| compound | symmetry | measured | functional | result |
|---|---|---|---|---|
| ZnF2 | Pbcn | ZnF2 (tetragonal, P42/mnm): density 4.84 g/cm³ | PBEsol | lattice constant a 4.677 Å; lattice constant b 5.678 Å; lattice constant c 5.149 Å; density 5.021 g/cm³; mean distance to the nearest neighbour 1.998 Å |
| Ti2BiAlO6 | P4/mmm | - | r2SCAN | lattice constant a 3.909 Å; lattice constant c 7.796 Å; density 5.962 g/cm³; mean distance to the nearest neighbour 2.101 Å; shortest distance from Ti to its first shell of neighbours 1.923 Å; longest distance from Ti to its first shell of neighbours 1.975 Å |